When Mo$_{2}$Hf$_{2}$CN [Cmmm, No. 65] (under biaxial strain of +3% in the (010) plane) is calculated with MACE-MPA-0 (machine-learned potential), the strain energy E$_{s}$ is 30.86 meV/atom and the mean in-plane stress σ$_{∥}$ (positive = tensile) is 11.11 GPa.
When Hf2S [P63/mmc] (-0.8% biaxial strain in the (0001) plane) is calculated with SevenNet-l3i5 (machine-learned potential), the strain energy E$_{s}$ is 1.429 meV/atom and the mean in-plane stress σ$_{∥}$ (positive = tensile) is -1.458 GPa.
We ran r²SCAN on AlGaN$_{2}$ [P3m1, No. 156] ((0001) plane strained biaxially by -2.4%, remaining dimensions unchanged) and found that its strain energy E$_{s}$ is 22.90 meV/atom and its mean in-plane stress σ$_{∥}$ (positive = tensile) is -14.23 GPa.
We ran PET-OMat-S (machine-learned potential) on Ta3Nb2VN6 [Pm] (-1% biaxial strain in the (100) plane) and found that its strain energy E$_{s}$ is 4.415 meV/atom and its mean in-plane stress σ$_{∥}$ (positive = tensile) is -6.758 GPa.
We ran HSE on tin(II) fluoride [P4$_{1}$2$_{1}$2, No. 92] (ε_[100] = +1.6%, uniaxial) (remark: doubtful: it includes the strain energy of another functional's geometry) and found that its strain energy E$_{s}$ is 0.515 meV/atom.
When Pb$_{5}$S$_{4}$Se [R$\bar{3}$m, No. 166] (ε_[1$\bar{1}$00] = -0.8%, uniaxial) is calculated with MACE-MPA-0 (machine-learned potential), the strain energy E$_{s}$ is 0.272 meV/atom and the tension-positive uniaxial stress is -0.388 GPa.
When beta-germanium(IV) nitride (under biaxial strain of +0.5% in the (0001) plane) is calculated with GGA-PBE, the strain energy E$_{s}$ is 0.591 meV/atom and the mean in-plane stress σ$_{∥}$ (positive = tensile) is 1.954 GPa.
We ran PET-MAD-S 1.6 (machine-learned potential) on Y2Ni2SiTe [R3m] (-2% biaxial strain in the (0001) plane) and found that its strain energy E$_{s}$ is 6.943 meV/atom and its mean in-plane stress σ$_{∥}$ (positive = tensile) is -2.733 GPa.
We ran PET-OMat-S (machine-learned potential) on rock-salt EuS [Fm-3m] (-1.6% uniaxial strain along [111]) and found that its strain energy E$_{s}$ is 1.410 meV/atom and its tension-positive uniaxial stress is -1.097 GPa.
We ran PET-OMat-S (machine-learned potential) on titanium orthosilicate [Cmmm, No. 65] (under biaxial strain of +0.5% in the (001) plane) and found that its strain energy E$_{s}$ is 0.586 meV/atom and its mean in-plane stress σ$_{∥}$ (positive = tensile) is 2.026 GPa.
When Al$_{2}$PAs [R$\bar{3}$m, No. 166] (under biaxial strain of -1% in the (0001) plane) is calculated with MACE-MPA-0 (machine-learned potential), the strain energy E$_{s}$ is 1.599 meV/atom and the mean in-plane stress σ$_{∥}$ (positive = tensile) is -1.498 GPa.
When a 2D sheet of CuTe$_{2}$Cl (under an in-plane biaxial strain of +3.6%) is calculated with GGA-PBEsol, the strain energy E$_{s}$ is 8.692 meV/atom and the average in-plane stress (tensile positive) is 0.796 N/m.